First-principles data

Crystal & Symmetry & Case & Method & Cubic anharmonic force as a percentage of the harmonic force at classical thermal displacements & Four-phonon percentage of the total scattering rate of heat-carrying phonons & Wigner coherence term as a percentage of total κ$_{L}$ \\
\hline
BSe$_{3}$V & No. 148 & at 600 K & r2SCAN+rVV10 & 26 & 7 & 7 \\
ordered Mg$_{0.5}$Hg$_{0.5}$SiP$_{2}$ & No. 82 & at 300 K & r²SCAN & 16 & 16 & 2 \\
CaMgGe2O6 & C2/c & at 300 K & r²SCAN & 16 & 7 & 9 \\
FeN$_{3}$Sr$_{3}$ & No. 176 & at 300 K & r²SCAN & 20 & 6 & 4 \\
1:2 ordered perovskite Ba$_{3}$O$_{9}$Ta$_{2}$Zn & - & at 600 K & r²SCAN & 20 & 15 & 24 \\
CrS$_{3}$Sb & No. 62 & at 300 K & r2SCAN+rVV10 & 17 & 10 & 5 \\
CoGeNa$_{2}$O$_{4}$ & No. 31 & at 600 K & r2SCAN+U & 26 & 15 & 11 \\
Co$_{3}$Fe$_{2}$Ge & No. 164 & at 600 K & r²SCAN & 19 & 25 & 3 \\